Calculations on the (1 0 0) face of Cu16MgCd7Si8S32 in Cm with r2SCAN yield a surface energy of 0.2 J/m². With r2SCAN, we obtain for the (1 1 0) face of La2Al2Sn in P4/mbm a surface energy of 0.9 J/m². Calculations on the (10-10) surface of Sc2(SeO3)3 in P63/m with r2SCAN yield a surface energy of 0.5 J/m². With r2SCAN+rVV10, we obtain for the (31-2) surface of HfTi4N4 in C2/m a surface energy of 1.9 J/m². With r2SCAN+rVV10, we obtain for the (2 0 -1) face of BiIn3Te3 in Cm a surface energy of 0.4 J/m². Calculations on the (2 1 -3) face of Ta3Ni7 in P-1 (without spin polarization) with r2SCAN yield a surface energy of 2.7 J/m². Calculations on the (112) surface of MgAs4 in P41212 with r2SCAN+rVV10 yield a surface energy of 0.8 J/m². With r2SCAN+rVV10, we obtain for the (0 1 0) face of Cu2SnTe3 in Imm2 a surface energy of 0.4 J/m².